DFT results

interstitial O at the tetragonal MoSi2(110)/Ru(0001) coincidence interface, 1 solute per 1.24 nm², 7:19 surface unit cell match, twist angle 4.2°, Ru strain 1.6% and 1.3%
functional: RPBE
remark: not checked against measurements; an idealized interface, with no sites tried inside the Ru
lowest segregation energy relative to an interstitial site in bulk MoSi2 (negative = favored): -1.52 eV

interstitial F at the coincidence interface of tetragonal MoSi2(110) with TiN(001), one solute atom per 1.06 nm², matched at 6:12 surface cells, rotated by 1.7°, TiN strained by 2.7% and -3.8%
functional: DFT-PBEsol
remark: not checked against measurements; an idealized interface, with no sites tried inside the TiN
lowest segregation energy relative to an interstitial site in bulk MoSi2 (negative = favored): -3.92 eV